First-principles data

formula	space group	case	method	remark	defect formation energy [eV]
NbZr₄N₅	R-3m	neutral C interstitial, 30-atom supercell, elemental reference states	r2SCAN+SOC	-	3.82
BiAg₃Se₄	Pmn2₁	neutral Ag-site vacancy (site 1 of 2), 32-atom supercell, elemental reference states	BEEF-vdW	doubtful: it includes the strain energy of another functional's geometry	0.13
HgBa₂PSb	P-1	neutral P-site vacancy, 30-atom supercell, elemental reference states	MACE-MPA-0 (machine-learned potential)	-	1.21
Zr₃S₂Se₄	-	neutral Se-site vacancy (site 2 of 2) in a sheet, 27-atom supercell, elemental reference states	DFT (PBEsol)	doubtful	2.52
Au₂Ti₃Zr₃	Pmm2	neutral Ti-on-Zr antisite (site 1 of 2), 32-atom supercell, elemental reference states	MACE-MPA-0 (machine-learned potential)	-	0.04
Al₉Pd₂Ba	P6/mmm	neutral Al-site vacancy (2-fold site), 24-atom supercell, elemental reference states	DFT (PBEsol)	-	0.43
FeMn₂Ge₃	Cmmm	neutral Ge-on-Fe antisite, 36-atom supercell, elemental reference states	r2SCAN meta-GGA	-	2.28
TiCoSn	P63/mmc	neutral Co vacancy, 36-atom cell, from the pure elements	PET-OMat-S (machine-learned potential)	-	0.26